Computed values

RbCd2 in P63/mmc, temperature: 100
functional: PET-OMat, anharmonic (SCPH), on a structure that the potential relaxed and DFT didn't
static ω_min in the supercell (SCPH, ML potential, T = 100 K): 17 cm⁻¹
static-limit frequency of the lowest-lying mode that doubles the unit cell, from SCPH at 100 K with a machine-learned force field: 17 cm⁻¹
static frequency of the lowest Γ-point optical phonon at 100 K from SCPH with a machine-learned potential: 30 cm⁻¹
degree of anharmonicity at 100 K with zero-point vibrations included (SCPH, ML potential): 0.29
V(100 K) from SCPH with an ML potential: 34.68 Å³/atom
vibrational free energy at 100 K from SCPH with a machine-learned potential: -6.7 meV atom⁻¹